HSE06+rVV10 on r2SCAN+rVV10 geometries gives Cs single atom + 21.8° 5/7 tilt GB (N-N bonds) in free-standing h-BN monolayer (relaxed adsorption geometry, approach from above, periodic sheet of 96 atoms) (remark: the cell has a second, opposite boundary) a highest filled level relative to the vacuum (on the atom's side) of -2.34 eV and a lowest empty level relative to the vacuum (on the atom's side) of -1.99 eV. r2SCAN+rVV10 gives a single Mn adatom on free-standing pristine monolayer h-BN under 2% biaxial tensile strain (initial adsorption site, periodic layer of 72 atoms per supercell) a highest filled level relative to the vacuum (on the atom's side) of -4.46 eV and a lowest empty level relative to the vacuum (on the atom's side) of -2.68 eV. r2SCAN+rVV10 gives Cr single atom on free-standing 1L 1H-MoS₂ with an opposite-face S divacancy at minimum separation, at 2% biaxial tensile strain (initial adsorption site, periodic layer of 79 atoms per supercell) a highest filled level relative to the vacuum (on the atom's side) of -5.43 eV and a lowest empty level relative to the vacuum (on the atom's side) of -4.76 eV.